* NaAlTe<sub>2</sub> [Amm2, #38]: r2SCAN+rVV10 (remark: doubtful: it includes the strain energy of another functional's geometry) formation energy -0.55 eV/atom
* SrPbHf<sub>2</sub>O<sub>6</sub> [Fm-3m, #225]: PBEsol formation energy -3.05 eV/atom
* Sr<sub>2</sub>AlTaO<sub>6</sub> [P4/mmm, #123]: r²SCAN formation energy -3.35 eV/atom
* vacancy-ordered double perovskite Cs<sub>2</sub>TiCl<sub>6</sub>: PET-MAD-S 1.6 (machine-learned potential) formation energy -2.17 eV/atom; vs expt.: formation enthalpy = -1797 kJ/mol
* In<sub>2</sub>GaP<sub>3</sub> [Cm, #8]: LAK (remark: doubtful: it includes the strain energy of another functional's geometry) formation energy -0.47 eV/atom
* Sr2V4O9F2 [C2/m]: PBE+U formation energy -2.91 eV/atom
* ZrSi<sub>4</sub>C<sub>5</sub> [R3m, #160]: PBEsol formation energy -0.12 eV/atom
* YScIn<sub>2</sub>N<sub>4</sub> [Cm, #8]: PET-OMAD-S (machine-learned potential) formation energy -0.88 eV/atom
* Mn<sub>6</sub>GaGe [P4/mmm, #123]: PBE formation energy -0.01 eV/atom
* HfMoN<sub>2</sub> [P-6m2, #187]: PBEsol formation energy -1.13 eV/atom
* CrNiSe2 [P-3m1]: MACE-MPA-0 (machine-learned potential) formation energy -0.28 eV/atom
* SrCaGaNbO<sub>6</sub> [I-4, #82]: MACE-MPA-0 (machine-learned potential) formation energy -2.79 eV/atom
* NbRu<sub>2</sub>Al [P4/mmm, #123]: revPBE formation energy -0.60 eV/atom
* ScAlSi<sub>2</sub>O<sub>7</sub> [C2, #5]: LDA (remark: doubtful: it includes the strain energy of another functional's geometry) formation energy -3.40 eV/atom
* CrTaTe₄ (chromium tantalum telluride) [P2/m]: LDA formation energy -0.19 eV/atom
* Mo<sub>2</sub>SSe<sub>3</sub> [P3m1, #156]: rev-vdW-DF2 (remark: doubtful: it includes the strain energy of another functional's geometry) formation energy -0.72 eV/atom